Crystal	System	Method	Remark	Ionization potential [eV]
hafnium titanium sulfide (Hf₂TiS₆)	atomically thin sheet, on the lattice of Hf2ZrS6	GGA-PBEsol	-	6.30
BiCl₃ (bismuth(III) chloride)	atomically thin sheet, +2.4% biaxial strain in its plane	PBEsol+D3	-	7.66
GaHO₂	atomically thin sheet	PW91	-	5.88
GeTe	sheet	r²SCAN	-	4.28
Sb₂Te₃ (antimony tritelluride)	atomically thin sheet, +3% biaxial strain in its plane	r²SCAN	-	5.25
As	sheet	HSE06@PBE	-	5.76
Bi2S3	sheet, +3% uniaxial strain along a shortest lattice vector	GGA-PBE	-	6.45
AgBP₂S₆	atomically thin sheet, +0.75% biaxial strain in its plane	GGA-PBE	-	5.78
GeSb₂Te₄ (GST-124)	atomically thin sheet	PBEsol+SOC	-	4.95
SnSSe	atomically thin sheet	GGA-PBE	doubtful	6.07
GaN (gallium mononitride)	atomically thin sheet	GGA-PBE	-	5.30
ordered W₀.₅Mo₀.₅O₃	atomically thin sheet	HSE03	doubtful	8.79
Sn₃GeSSe₂Te	atomically thin sheet	PBE+rVV10L	doubtful	4.51
BSb (boron antimonide)	atomically thin sheet	HSE	-	4.71
Sb₂Se₃ (antimony(III) selenide)	atomically thin sheet	PBE+D4	-	5.39
HfZrSe4	sheet	GGA-PBEsol	-	5.49
Hf2ZrS4Se2	sheet	r²SCAN	-	6.34
Sn₄N₄Cl₃Br	atomically thin sheet	HSE	doubtful	7.25
Hf₃S₄Se₂	atomically thin sheet	GGA-PBE	-	5.84
CdCl₂ (cadmium dichloride)	atomically thin sheet, +2% biaxial strain in its plane	GGA-PBEsol	-	8.00
MoSeTe	atomically thin sheet, +2.4% biaxial strain in its plane	HSE06@PBE	doubtful	5.69
GaTe (gallium monotelluride)	atomically thin sheet, +1.2% biaxial strain in its plane	GGA-PBE	-	5.22
MoTe₂ (molybdenum(IV) telluride)	atomically thin sheet	PBE0@PBE	-	5.31
WSeTe	atomically thin sheet	r²SCAN	-	4.99